According to r2SCAN+U, the (10-10) surface of Zn2Mo3O8 in P63mc (ending in 2 O over Zn2O2) has a filled surface states above valence top of 1.28 eV and a tensile surface stress averaged over directions of -1.4 N/m.